In2SnF4 (I4/mmm, No. 139) by HSE06 -> calculated VBM–CBM gap 1.49 eV
baria (P63mc, No. 186) by HSE06 -> calculated VBM–CBM gap 3.63 eV; vs experimental value: BaO (cubic, Fm-3m): band gap = 3.8 eV (300 K)
Li2MgH4 (I4/mmm, No. 139) by HSE06 -> calculated VBM–CBM gap 3.34 eV
BeCd2Zn2Te5 (R3m), on the lattice of BeHg2Zn2Te5 by AM05+U -> calculated VBM–CBM gap 0.94 eV
indium monoantimonide by B3LYP -> calculated VBM–CBM gap 0.36 eV; vs experimental value: band gap = 0.17 eV (sphalerite, 300 K, direct)
Mg6NPSb2 (Fm-3m), on the lattice of Mg6NPBi2 by HSE06 -> calculated VBM–CBM gap 1.23 eV
Tl2ZrF6 (P-3m1), +2% biaxial strain in the (0001) plane by PBEsol -> calculated VBM–CBM gap 4.86 eV
Pb2SSe2Te (P3m1, No. 156) by LDA -> calculated VBM–CBM gap 0.00 eV